Simulation summary

When a Ta dopant on a Ti site (Ta_Ti) in MAX-phase Ti2GaN (1 in 16) is calculated with r2SCAN+D3(BJ), the N(E) within ~0.4 eV of EF is 0.400 states/eV per atom.
We ran HSE06 on a neutral Pt-site vacancy (V_Pt) in Ni1 Pt2 Si3 Ti3 (Imm2, No. 44) (36-atom cell) and found that its calculated largest eigenvalue gap in the neighborhood of the Fermi level is 0.758 eV and its calculated E_LUMO − E_HOMO is 0.758 eV.